Computed values

r2SCAN+rVV10 run on Si(001)-(2×1):H at −3.0% in-plane strain, neutral S atom on Si's site, computational cell spanning 2.22 nm^2 (remark: a carrier lies partly on the slab's underside; includes a rearrangement of the surface; the dopant has lost some of that site's bonds) finished: Hirshfeld charge of the S atom (in the third atomic layer (between the dimer rows)) = -0.12 e, Hirshfeld charge of the S atom (in the fourth atomic layer (between the dimer rows)) = -0.07 e